Formula; Space group; System; Theory; Remark; Result
MoCo2Rh; Amm2; -; r2SCAN + SOC; -; magnetic anisotropy energy (MAE) 0.17 meV per magnetic atom
Ce2Pt2Cd; P4/mbm; -; r²SCAN; -; "electric field gradient (EFG) Vzz at platinum nuclei 24.1 ×10²¹ V/m²; η of the EFG at Pt 0.58"
CaV4O10; Pmm2; -; r2SCAN+U; -; "single-axis rms displacement u_rms (Ca, 298 K) 0.088 Å; single-axis rms displacement u_rms (V, 298 K) 0.081 Å; single-axis rms displacement u_rms (O, 298 K) 0.107 Å"
Gd3U2O10; Cm; -; r2SCAN+U; -; net magnetization 0.36 T
K3OsO4(OH)2; P21/m; -; r²SCAN; -; "electric field gradient (EFG) Vzz at osmium nuclei -12.3 ×10²¹ V/m²; η of the EFG at Os 0.64; abs(CQ) for Os 256 MHz; Os NQR frequency ν_NQR (highest line) 136 MHz"
Sc3RhPtGa3Ge; P-6; -; r²SCAN; -; "electric field gradient (EFG) Vzz at platinum nuclei 34.8 ×10²¹ V/m²; η of the EFG at Pt 0.00"
Zr4CoZn; P4/mcc; -; r²SCAN; -; ΘCW 30 K
Pb2Bi2Se5; P-3m1; electrons; r2SCAN + SOC; The undoped crystal's own electrons and holes change the coefficient by 10 μV/K or more up to 10¹⁹ per cm³ at 600 K and up to 10¹⁹ at 900 K, and the second set's often at heavier doping and lower temperature too. Those values, of which some even have their sign reversed, hang on the gap, and on giving electrons and holes the same relaxation time. r2SCAN usually makes a gap too narrow. HSE06 gives these bands a gap of 0.30 eV; S (600 K, doping 1e+18 cm⁻³) -26 μV/K
double perovskite La2ZnTiO6; -; niobium incorporated on the titanium sublattice (Nb(Ti)), optimal growth conditions for forming the defect; r2SCAN with HSE06 band edges; further charges may be stable; "formation energy (charge +1, Fermi level at VBM) -2.71 eV; formation energy (charge 0, Fermi level at VBM) 1.33 eV; formation energy (charge -1, Fermi level at VBM) 6.96 eV"
10H-SiC; P3m1; holes; HSE06 + SOC; -; "maximum PF/τ at room temperature 11 ×10¹⁰ W/(m K² s); maximum PF/τ at 600 K 29 ×10¹⁰ W/(m K² s)"
Au2Zn4Ga; C2/m; 197Au Mössbauer spectrum; r²SCAN; -; "Au quadrupole splitting -1.66 mm/s; electric field gradient (EFG) Vzz at gold nuclei -14.2 ×10²¹ V/m²; η of the EFG at Au 0.78"
BiZn2VO6; P-1; vanadium-on-zinc antisite, 2i site at (0.28, 0.39, 0.67); r2SCAN with HSE06 band edges; -; (−1/0) defect level below the bottom of the conduction band 0.61 eV
ZnGa2O4; Imma; Cl on O's site, site 8i at 0.24 0.25 1.0, in the growth that favours it most; r2SCAN with HSE06 band edges; further charges may be stable; formation energy (charge +1, Fermi level at VBM) -0.62 eV
CsTbS2; R-3m; holes; r2SCAN + SOC; -; maximum PF/τ at room temperature 10 ×10¹⁰ W/(m K² s)
LaYGaGe; Amm2; -; r²SCAN; -; resistivity–mean free path product along the worst axis 111 ×10⁻¹⁶ Ω m²
K3Np3HfS8; R-3m; -; r2SCAN+rVV10; -; theoretical electronic band gap Eg with SOC included 0.06 eV
SrAl2Sb2O7; R32; -; r²SCAN; -; effective mass of the hole polaron 7.9 m_e
Ba2ZnSi2O7; C2/c; oxygen monovacancy (V(O)), 8f site, fractional coordinates 0.2, 0.16, 0.76; HSE06; further charges may be stable; "(0/+2) defect level above the top of the valence band 2.81 eV; (0/+2) defect level below the bottom of the conduction band 3.10 eV"
RbCoOsP2; I-4m2; 189Os Mössbauer spectrum; r²SCAN; -; "Os IS (vs. 189Ir source) -0.27 mm/s; Mössbauer quadrupole coupling of osmium 13.06 mm/s; electric field gradient (EFG) Vzz at osmium nuclei 18.3 ×10²¹ V/m²; η of the EFG at Os 0.00"
MgCoRh2; P4/mmm; -; r2SCAN + SOC; -; "MCA constant 0.0012 MJ/m³; magnetic anisotropy energy (MAE) 0.0004 meV per magnetic atom"
Ba3Al4O9; P-1; holes; r2SCAN + SOC; The holes are so heavy that they may hop rather than move in bands, which the calculation assumes; "maximum PF/τ at 600 K 4.8 ×10¹⁰ W/(m K² s); maximum PF/τ at 900 K 5.6 ×10¹⁰ W/(m K² s)"
MgS; F-43m; -; r²SCAN; signs depend on the cell's orientation; linear EO (Pockels) coefficient r41 0.26 pm/V
Mg3ZnO4; P4/mmm; zinc interstitial (Zn(i)), optimal growth conditions for forming the defect; r2SCAN with HSE06 band edges; further charges may be stable; formation energy (charge +2, Fermi level at VBM) 0.67 eV
GdxY1−xAlO3 (x = 0.625); Pnma; random alloy; r²SCAN; -; net spin moment ms 0.00 μ_B/atom
LaY2MgC; P4/mmm; -; r²SCAN; -; "minimum yttrium–carbon bond distance d_min 2.49 Å; minimum lanthanum–carbon bond distance d_min 2.69 Å; minimum lanthanum–magnesium bond distance d_min 3.52 Å"
SrCuGe; P-6m2; -; r²SCAN; -; visible light transmittance of a 10 nm film 38 %
MnPd7Bi2As2; I4/mmm; -; r2SCAN + SOC; -; "MCA constant -0.11 MJ/m³; magnetic anisotropy energy (MAE) -0.16 meV per magnetic atom"
La2Pd3Ge5; Ibam; -; r²SCAN; -; energy width ΔE of the hyperbolic window 0.00 eV
VFePd14; P4/mmm; -; r²SCAN; -; "vanadium 3d density of states at the Fermi energy per eV per vanadium atom 1.62; iron 3d density of states at the Fermi energy per eV per iron atom 0.35; palladium 4d density of states at the Fermi energy per eV per palladium atom 0.80"
Ca2Ir2InSn3; Cm; -; r²SCAN; -; "first (lowest) plasmon energy 13.55 eV; energy width ΔE of the hyperbolic window 0.00 eV"
LiFe2Br8; P-1; -; r2SCAN+U+rVV10; -; energy separation to the next valence band of the same spin 0.00 eV
CsNpCl6; P-1; -; r2SCAN+rVV10; -; local magnetic moment on Np 2.15 Bohr magnetons